ζ-V2O5 [C2/m], temperature: 300 by r2SCAN+U => relative weight of four-phonon processes in the scattering of heat-conducting phonons at 300 K (r2SCAN+U Boltzmann transport) 13.8 %, r2SCAN+U BTE phonon MFP at 50% thermal conductivity accumulation at 300 K 28.1 nm
Pt₂TiO₆ (platinum titanium oxide) [Pnma, orthorhombic] by r2SCAN+U => relative weight of four-phonon processes in the scattering of heat-conducting phonons at 300 K (r2SCAN+U Boltzmann transport) 2.9 %, phonon thermal conductivity over coefficient of linear thermal expansion (κph/α) at 300 K from r2SCAN+U 5.96 MW/m
Mg2MnF6 [P-31m], temperature: 300 by r2SCAN+U => relative weight of four-phonon processes in the scattering of heat-conducting phonons at 300 K (r2SCAN+U Boltzmann transport) 6.6 %, r2SCAN+U BTE phonon MFP at 50% thermal conductivity accumulation at 300 K 21.8 nm
Fe₃InO₆ (iron indium oxide) [Ia-3, cubic], temperature: 300, grain: 50 by r2SCAN+U => relative weight of four-phonon processes in the scattering of heat-conducting phonons at 300 K (r2SCAN+U Boltzmann transport) 3.6 %, r2SCAN+U BTE phonon MFP at 50% thermal conductivity accumulation at 300 K 71.4 nm, normalised phonon thermal conductivity κph/κph,bulk at grain size d = 50 nm and T = 300 K (r2SCAN+U) 50 %
Ni2PtO4 [Cmmm], temperature: 300 by r2SCAN+U => relative weight of four-phonon processes in the scattering of heat-conducting phonons at 300 K (r2SCAN+U Boltzmann transport) 6.5 %, r2SCAN+U BTE phonon MFP at 50% thermal conductivity accumulation at 300 K 62.2 nm
Co₂(TeO₃)Cl₂ [P2₁/m, monoclinic] by r2SCAN+U+rVV10 => relative weight of four-phonon processes in the scattering of heat-conducting phonons at 300 K (r2SCAN+U Boltzmann transport) 11.0 %, r2SCAN+U BTE phonon MFP at 50% thermal conductivity accumulation at 300 K 24.7 nm
NiGaAlO₄ (nickel gallium aluminum oxide) [P4₁22, tetragonal] by r2SCAN+U+rVV10 => relative weight of four-phonon processes in the scattering of heat-conducting phonons at 300 K (r2SCAN+U Boltzmann transport) 2.0 %, r2SCAN+U BTE phonon MFP at 50% thermal conductivity accumulation at 300 K 283.4 nm
Ba₆Mn₅O₁₅ (barium manganese oxide) [R32, rhombohedral], temperature: 300 by r2SCAN+U => relative weight of four-phonon processes in the scattering of heat-conducting phonons at 300 K (r2SCAN+U Boltzmann transport) 6.0 %, r2SCAN+U BTE phonon MFP at 50% thermal conductivity accumulation at 300 K 26.0 nm